{"compound": "tetragonal Sc-Pt-Zn compound ScPt2Zn2", "space_group": "P4/mmm", "system": "fixed LaPt2Zn2 cell", "method": "r²SCAN", "density of electronic states g(E) within roughly 0.2 eV on either side of the Fermi level [states/eV per atom]": 0.497, "G_H [GPa]": 11.49, "E_VRH [GPa]": 32.77, "elastic stiffness c11 [GPa]": 112.7, "elastic stiffness c12 [GPa]": 24.64, "elastic stiffness c13 [GPa]": 60.33}
{"compound": "tetragonal Tl2AsBi", "space_group": "I-42d", "method": "LDA", "density of electronic states g(E) within roughly 0.2 eV on either side of the Fermi level [states/eV per atom]": 0.189}
{"compound": "rhombohedral ruthenium telluride Ru3Te2", "space_group": "R32", "method": "LDA", "density of electronic states g(E) within roughly 0.2 eV on either side of the Fermi level [states/eV per atom]": 1.323}
{"compound": "TaWIr3Co3", "space_group": "Amm2", "system": "at 20 GPa", "method": "optB88-vdW", "density of electronic states g(E) within roughly 0.2 eV on either side of the Fermi level [states/eV per atom]": 0.672, "maximum site-projected spin moment [μB]": 0.008}
{"compound": "orthorhombic Cu-Au-Sn compound Cu5AuSn2", "space_group": "Amm2", "method": "LAK", "density of electronic states g(E) within roughly 0.2 eV on either side of the Fermi level [states/eV per atom]": 0.247}
{"compound": "BaPdMnGa", "space_group": "R3m", "method": "TPSS", "density of electronic states g(E) within roughly 0.2 eV on either side of the Fermi level [states/eV per atom]": 0.708, "Fermi velocity averaged over the Fermi surface [10⁵ m/s]": 2.886, "DOS spin polarization near E_F [%]": -22.99, "maximum site-projected spin moment [μB]": 3.673}
{"compound": "hexagonal uranium arsenide UAs", "space_group": "P63/mmc", "system": "starting from the NiAs-type structure", "method": "mTASK", "density of electronic states g(E) within roughly 0.2 eV on either side of the Fermi level [states/eV per atom]": 1.248, "Fermi velocity averaged over the Fermi surface [10⁵ m/s]": 1.092, "DOS spin polarization near E_F [%]": 100, "maximum site-projected spin moment [μB]": 2.841, "experimental value": "UAs (NaCl type, Fm-3m): ordered moment = 2.1 μB (for U, type f1 magnetic phase, neutron diffraction)"}
{"compound": "rhombohedral gold tin antimonide AuSn4Sb", "space_group": "R-3m", "method": "r2SCAN+SOC", "density of electronic states g(E) within roughly 0.2 eV on either side of the Fermi level [states/eV per atom]": 0.420}
{"compound": "tetragonal Ti-Nb-Cu compound Ti3NbCu2", "space_group": "P4/mmm", "method": "vdW-DF-C09", "density of electronic states g(E) within roughly 0.2 eV on either side of the Fermi level [states/eV per atom]": 1.434}
{"compound": "orthorhombic Rh-Zn compound Rh3Zn", "space_group": "Imm2", "system": "+1.5% isotropic strain within the (100) plane", "method": "GGA-PBEsol", "density of electronic states g(E) within roughly 0.2 eV on either side of the Fermi level [states/eV per atom]": 0.737, "Fermi velocity averaged over the Fermi surface [10⁵ m/s]": 3.990, "strain energy E_s [meV atom⁻¹]": 8.259, "average in-plane normal stress (+ tensile, − compressive) [GPa]": 6.707}
{"compound": "orthorhombic Rh-Ni compound Rh2Ni7", "space_group": "Fmmm", "method": "r²SCAN", "density of electronic states g(E) within roughly 0.2 eV on either side of the Fermi level [states/eV per atom]": 1.035, "DOS spin polarization near E_F [%]": -66.46, "G_H [GPa]": 108.5, "E_VRH [GPa]": 280.4, "maximum site-projected spin moment [μB]": 0.893, "polycrystalline Poisson's ratio ν (Hill average)": 0.291}
{"compound": "tetragonal cesium platinum fluoride Cs2PtF5", "space_group": "P4/mmm", "system": "fixed Fr2PtF5 cell", "method": "r²SCAN", "density of electronic states g(E) within roughly 0.2 eV on either side of the Fermi level [states/eV per atom]": 0.063}
{"compound": "tetragonal uranium manganese germanide UMn2Ge2", "space_group": "I4/mmm", "method": "r²SCAN", "remark": "doubtful: the average over energy may be far from the value at the Fermi level itself, and can even change the other way", "density of electronic states g(E) within roughly 0.2 eV on either side of the Fermi level [states/eV per atom]": 1.277}
{"compound": "monoclinic Ca2La2Pd2CuAg", "space_group": "Cm", "system": "under 0.5 GPa pressure", "method": "MS-B86bl", "density of electronic states g(E) within roughly 0.2 eV on either side of the Fermi level [states/eV per atom]": 0.668}
{"compound": "tetragonal Ru2Co2Cu2AlGa", "space_group": "P4mm", "method": "LDA", "density of electronic states g(E) within roughly 0.2 eV on either side of the Fermi level [states/eV per atom]": 1.293, "DOS spin polarization near E_F [%]": -33.00, "maximum site-projected spin moment [μB]": 0.900}
{"compound": "tetragonal Y-Pd-Al compound YPd5Al4", "space_group": "P4/mmm", "system": "fixed ScPd5Al4 cell", "method": "r²SCAN", "remark": "doubtful", "density of electronic states g(E) within roughly 0.2 eV on either side of the Fermi level [states/eV per atom]": 0.352}